| Formula | Case | Functional | Remark | Result |
|---|---|---|---|---|
| amorphous Al₂O₃ with 7.2 OH per 100 Å² of surface | reaction O-H* + SiCl4 → O-SiCl3* + HCl, 1.11 nm² supercell, gas pressure 10 Pa | transition-state theory on optB88-vdW//r2SCAN+rVV10 | r2SCAN+rVV10 missed its lab check on sticking probabilities; a lower path may exist; an adduct forms first, over the path's highest saddle; one patch of a glass that a learned potential made; other bonds change too; the slab has a lower form | log10 of the probability of reaction per gas-surface collision at 250 °C -0.3 |
| hydroxylated monoclinic HfO2(-111), with 2.3 terminal OH and 2.3 bridging OH per nm² | reaction [C4H9S]* + MoO2Cl2 → Cl* + [C4H9S]MoO2Cl at a full inhibitor layer of butanethiol (bound by BuSH + OH* → C4H9S* + H2O; 3.8 per nm²), 1.31 nm² cell, gas at 10 Pa | transition-state theory on ωB97M-V//r2SCAN+rVV10 | not checked against measurements; a higher saddle may lie on the way; its electronic state is in doubt; no saddle was found; the products lie above the transition state; with estimated vibrations | log10 of the probability of reaction per gas-surface collision at 400 °C -1.9 |
| clean TiN (100) facet | reaction [C4H10O3P]* + Mo(CO)6 → [C4H10O3P]Mo(CO)5* + CO at a full inhibitor layer of butylphosphonic acid (bound by BuPO3H2 → PC4H10O3* + ½ H2; 5.6 per nm²), less one molecule per cell,, 1.78 nm² supercell, gas pressure 10 Pa | transition-state theory on rev-vdW-DF2//r2SCAN+rVV10 | not checked against measurements; from a constrained structure, not a true saddle; with estimated vibrations | log10 of the probability of reaction per gas-surface collision at 250 °C -41.5 |
| amorphous SiO₂ at 4.1 OH·nm⁻² bearing the O-Co(CO)₂* species left when CoCp(CO)2 reacts with O-H* and gives off C5H6 | reaction Co(CO)2* + H2 → Co(CO)(H2)* + CO, 1.45 nm² supercell, gas pressure 10 Pa | transition-state theory on r2SCAN+rVV10 | not checked against measurements; a lower path may exist; no saddle was found; one patch of a glass that a learned potential made; the precursor's own reaction is doubtful; the slab has a lower form | log10 of the probability of reaction per gas-surface collision at 250 °C -12.9 |
| pristine W(110) | reaction [C4H9S]* + MoCl5 → Cl* + [C4H9S]MoCl4 at a full inhibitor layer of butanethiol (bound by BuSH → C4H9S* + ½ H2; 6.1 per nm²), 1.48 nm² supercell, gas pressure 10 Pa | transition-state theory on rev-vdW-DF2//r2SCAN+rVV10 | not checked against measurements; each molecule is taken to wait as the bound ion; from a constrained structure, not a true saddle; the top may be a constrained point on the way into the layer; with estimated vibrations | log10 of the probability of reaction per gas-surface collision at 400 °C -22.5 |
| amorphous MoO₃ with 4.1 OH/nm² (model of the native oxide on Mo) | reaction O-H* + Ru(EtCp)(dmpd) → O-Ru(EtCp)* + Hdmpd (Ru(EtCp)(dmpd) = (2,4-dimethylpentadienyl)(ethylcyclopentadienyl)ruthenium), 1.46 nm² supercell, gas pressure 10 Pa | transition-state theory on rev-vdW-DF2//r2SCAN+rVV10 | this method missed its lab check on sticking probabilities; an upper limit; from a constrained structure, not a true saddle; one patch of a glass that a learned potential made; with estimated vibrations | log10 of the probability of reaction per gas-surface collision at 250 °C -4.0 |
| bare Mo(110) | reaction AlCl3 → AlCl* + Cl* + Cl*, 1.12 nm² cell, gas at 10 Pa | transition-state theory on r2SCAN+rVV10 | this method missed its lab check on sticking probabilities; an upper limit; no saddle was found | log10 of the probability of reaction per gas-surface collision at 250 °C 0.0 |